Simulation summary

When monoclinic Ta₉Nb₂ (C2/m) is calculated with PET-OMAD-S (machine-learned potential), the volume is 17.6 Å³ per atom.
When Lu2S2Te (Immm) is calculated with PET-OMat-S (machine-learned potential), the volume is 28.4 Å³ per atom.